formula	case	functional	remark	magnitude of the vacuum-level step across the film [eV]
a free-standing (010) film of 6 cation layers cut from monoclinic (P21/c) ZrO2	with 1 NH3 taken up on each face per 27 Å² cell	PBEsol on r2SCAN+rVV10 geometries	not checked against measurements; sensitive to the arrangement of H	0.00
freestanding (001)-oriented tetragonal Hf₀.₅Zr₀.₅O₂ (P42/nmc) thin film with a thickness of 4 cation layers	Miller indices referred to a 3.6 × 3.6 × 5.2 Å cell, alternating Hf and Zr planes, 2 H₂O adsorbed per 26 Å² cell on each surface	PBEsol on r2SCAN+rVV10 geometries	not checked against measurements; it may have no barrier to the lower form; sensitive to the arrangement of H; only metastable	0.54